First-principles data

H loss from NH2* to give NH* and H* on the N-terminated (10-11) facet of epsilon-TaN / optB88-vdW//rev-vdW-DF2 (remark: the same calculation in rev-vdW-DF2 missed its lab check) / forward activation barrier from the adsorbed reactant: 1.06 eV
decomposition of the HCl adsorbate to Cl and H adatoms on aluminum-terminated Al3Ti(110) / r2SCAN+rVV10//rev-vdW-DF2 (remark: the same calculation in rev-vdW-DF2 missed its lab check) / forward activation barrier from the adsorbed reactant: 0.19 eV / E_a,app (from the gas-phase reactant): -0.05 eV
reaction Ru(cymene)(chd)* → Ru(cymene)* + chd* on Ru(10-15), chd: 1,3-cyclohexadiene, cymene: p-cymene / RPBE//rev-vdW-DF2 / forward activation barrier from the adsorbed reactant: 0.23 eV / E_a,app (from the gas-phase reactant): -1.82 eV
reaction Al(CH3CH(CH3)O)(N(CH3)2)2* → Al(CH3CH(CH3)O)(N(CH3)2)* + N(CH3)2* on Al-terminated γ-TiAl(110) / rev-vdW-DF2 (remark: this method missed its lab check) / forward activation barrier from the adsorbed reactant: 0.67 eV / E_a,app (from the gas-phase reactant): -2.45 eV
decomposition of surface-bound H2O to surface-bound OH and hydrogen adatom on Rh(111) / RPBE//rev-vdW-DF2 / forward activation barrier from the adsorbed reactant: 1.01 eV / E_a,app (from the gas-phase reactant): 0.93 eV
the reaction SiH3OH* → SiH2OH* + H* on W(110) / r2SCAN+rVV10//rev-vdW-DF2 (remark: the same calculation in rev-vdW-DF2 missed its lab check; it probably has a faster way to split) / forward activation barrier from the adsorbed reactant: 0.03 eV / E_a,app (from the gas-phase reactant): -3.30 eV
reaction Ir(EtCp)(cod)* → Ir(cyclo[C(CHCH3)CHCHCHCH])(cod)* + H* on Ir(111), cod: 1,5-cyclooctadiene / optB88-vdW//rev-vdW-DF2 (remark: the same calculation in rev-vdW-DF2 missed its lab check) / forward activation barrier from the adsorbed reactant: 0.67 eV / E_a,app (from the gas-phase reactant): -0.79 eV
the reaction CF* → C* + F* on Co(0001) / RPBE//rev-vdW-DF2 / forward activation barrier from the adsorbed reactant: 1.35 eV
MoO(NH2)Cl(ad) → MoO(HCl)(NH)(ad) step on the Mo/N termination of β-Mo2N(001) / optB88-vdW//rev-vdW-DF2 (remark: the same calculation in rev-vdW-DF2 missed its lab check) / forward activation barrier from the adsorbed reactant: 3.00 eV
elementary step CH3C(CH)OH* → CH3C(CH)O* + H* at the Al/Co-terminated (110) surface of CoAl / RPBE//rev-vdW-DF2 / forward activation barrier from the adsorbed reactant: 0.47 eV
decomposition of surface-bound CH3CH2C to surface-bound CH3CHC and hydrogen adatom on Mo(321) / optB88-vdW//rev-vdW-DF2 (remark: the same calculation in rev-vdW-DF2 missed its lab check) / forward activation barrier from the adsorbed reactant: 0.28 eV
SiCl3N(CH3)2* → SiCl2N(CH3)2* + Cl* on C49 TiSi2(021) (Si-terminated, a < c < b setting) / rev-vdW-DF2 (remark: this method missed its lab check) / forward activation barrier from the adsorbed reactant: 0.67 eV / E_a,app (from the gas-phase reactant): -0.01 eV
reaction Ti(HN(CH3)2)N* → TiN* + HN(CH3)2* on N/Ti-terminated TiN(100) / RPBE//rev-vdW-DF2 / forward activation barrier from the adsorbed reactant: 1.10 eV
elementary step SiCl2CH3* + * → CH3* + SiCl2* on tetragonal MoSi2(112) with Si termination / RPBE//rev-vdW-DF2 (remark: only an estimate, as no saddle converged) / forward activation barrier from the adsorbed reactant: 1.32 eV
the reaction SiCl2OC(CH3)(CHC(CH3)(O))* → SiClOC(CH3)(CHC(CH3)(O))* + Cl* on Ni/Si-terminated NiSi(010) (axes b < a < c) / rev-vdW-DF2 (remark: this method missed its lab check; the top lies below the separated reactants or products) / forward activation barrier from the adsorbed reactant: -0.02 eV
dissociation of adsorbed SiBr3CH3 into adsorbed SiBr3 and CH3 on the Si-terminated NbSi2(10-12) surface / r2SCAN+rVV10//rev-vdW-DF2 (remark: the same calculation in rev-vdW-DF2 missed its lab check; only an estimate, as no saddle converged; further bonds break past the saddle) / forward activation barrier from the adsorbed reactant: 1.53 eV / E_a,app (from the gas-phase reactant): 1.02 eV